Calculations on Ba₂Pd₆CuGe (barium palladium copper germanide) [C2/m, No. 12] with DFT-r2SCAN yield an electric field gradient Vzz at Ba of 1.57 ×10²¹ V/m², a ηQ(Ba) of 0.75, an abs(CQ) for Ba of 8.95 MHz, a position of the highest-frequency peak in the barium NQR spectrum of 4.87 MHz, an electric field gradient Vzz at Cu of -5.09 ×10²¹ V/m² and a ηQ(Cu) of 0.18.